First-principles data

crystal, space group, system, functional, result
GdMn2Si2 (gadolinium manganese silicide), I4/mmm, ε_biax = +1.6% in the (001) plane, SevenNet-l3i5 (machine-learned potential), strain energy 5.377 meV/atom; mean in-plane stress (negative in compression) 3.331 GPa
ordered Si2.5Ge0.5C2, Imm2, +1% [100] uniaxial strain, PET-MAD-S 1.6 (machine-learned potential), strain energy 1.050 meV/atom; uniaxial stress (tension positive) 2.868 GPa
CdBr2 (cadmium bromide), -, "ultrathin sheet, +1% in-plane uniaxial strain perpendicular to the shortest lattice vector", MACE-MPA-0+D3(BJ) (machine-learned potential), strain energy 0.309 meV/atom; 2D uniaxial stress σ (positive in tension) 0.211 N/m
double perovskite LiLa2TaO6, -, applied [100]–[010] shear of +3.6%, PBEsol, strain energy 2.460 meV/atom; shear stress σ_s 1.723 GPa